single Na atom on free-standing ML 1H-MoS₂ with a pair of nearest-neighbour vacant S columns / r2SCAN+rVV10 (remark: this method missed its lab check) / energy at the top of the pass-through barrier, relative to the atom far from the sheet 1.03 eV / formation energy of the pass-through transition state, referenced to bulk Na 2.16 eV / transition-state energy for passing through the sheet, relative to an adatom on the pristine sheet 2.52 eV
one Ti atom on free-standing monolayer InSe with one Se vacancy in the upper face / RPBE on r2SCAN+rVV10 geometries (remark: the same calculation in r2SCAN+rVV10 missed its lab check) / energy at the top of the pass-through barrier, relative to the atom far from the sheet -2.32 eV / transition-state energy for passing through the sheet, relative to an adatom on the pristine sheet -0.82 eV
one Co atom on free-standing monolayer 1T-PtSe2 with one Pt vacancy / RPBE on r2SCAN+rVV10 geometries (remark: the same calculation in r2SCAN+rVV10 missed its lab check; may not be converged) / energy at the top of the pass-through barrier, relative to the atom far from the sheet -1.58 eV / transition-state energy for passing through the sheet, relative to an adatom on the pristine sheet 0.11 eV
single rhodium adatom on suspended monolayer HfSe₂ (1T polytype) without defects / r2SCAN+rVV10 (remark: this method missed its lab check; may not be converged) / energy at the top of the pass-through barrier, relative to the atom far from the sheet -2.55 eV / formation energy of the pass-through transition state, referenced to bulk Rh 3.24 eV
single lithium adatom on suspended monolayer ZrS₂ (1T polytype) without defects / HSE06+rVV10 on r2SCAN+rVV10 geometries (remark: the same calculation in r2SCAN+rVV10 missed its lab check; may not be converged) / energy at the top of the pass-through barrier, relative to the atom far from the sheet 0.68 eV
Cu single atom + V_Se(top) + V_Se(bottom), nearest pair, in free-standing 1T-PtSe₂ monolayer / RPBE on r2SCAN+rVV10 geometries (remark: the same calculation in r2SCAN+rVV10 missed its lab check; may not be converged) / energy at the top of the pass-through barrier, relative to the atom far from the sheet -1.75 eV / transition-state energy for passing through the sheet, relative to an adatom on the pristine sheet -0.56 eV
one Br atom on defective freestanding ML h-BN (single V_N), the relaxed defect's two sides differ, and one is called the upper / RPBE-D3(0) on r2SCAN+rVV10 geometries (remark: r2SCAN+rVV10 missed the one such barrier measured; partly strain, at r2SCAN+rVV10's lattice constant) / ΔE from the free atom to the saddle point for through-sheet diffusion 3.08 eV / energy relative to ½ Br2 (at the transition state for passing through) 4.20 eV / energy relative to an adatom on the pristine sheet (at the transition state for passing through) 3.57 eV
Ga single atom + V_S(top) in free-standing 1H-NbS₂ monolayer / rev-vdW-DF2 (remark: the same calculation in r2SCAN+rVV10 missed its lab check) / energy at the top of the pass-through barrier, relative to the atom far from the sheet 0.35 eV / formation energy of the pass-through transition state, referenced to bulk Ga 3.02 eV / transition-state energy for passing through the sheet, relative to an adatom on the pristine sheet 3.78 eV
isolated Ru atom on defective free-standing ML 1T-PtSe₂ (one V_Se, upper Se sublayer) / r2SCAN+rVV10 (remark: this method missed its lab check; the top is a crossing of two electronic states) / energy at the top of the pass-through barrier, relative to the atom far from the sheet -2.33 eV / formation energy of the pass-through transition state, referenced to bulk Ru 4.35 eV / transition-state energy for passing through the sheet, relative to an adatom on the pristine sheet 0.70 eV
single B atom on a pristine freestanding h-BN monolayer / HSE06-D3(BJ) on r2SCAN+rVV10 geometries (remark: r2SCAN+rVV10 missed the one such barrier measured; bonds of the sheet break open; changing places with one of the sheet's atoms may be far easier; partly strain, at r2SCAN+rVV10's lattice constant) / ΔE from the free atom to the saddle point for through-sheet diffusion 1.45 eV
lone Rh atom on free-standing graphene with a triangular tetravacancy (central C and its three neighbours missing) singly H-terminated at its 6 rim sites / RPBE on r2SCAN+rVV10 geometries (remark: the same calculation in r2SCAN+rVV10 missed its lab check) / energy at the top of the pass-through barrier, relative to the atom far from the sheet -1.94 eV / transition-state energy for passing through the sheet, relative to an adatom on the pristine sheet -1.03 eV
one Ta atom on free-standing monolayer h-BN with a four-atom hole (one N and its three neighbours) whose 6 rim atoms each carry one H / rev-vdW-DF2 on r2SCAN+rVV10 geometries (remark: the same calculation in r2SCAN+rVV10 missed its lab check) / energy at the top of the pass-through barrier, relative to the atom far from the sheet -0.33 eV / transition-state energy for passing through the sheet, relative to an adatom on the pristine sheet 0.33 eV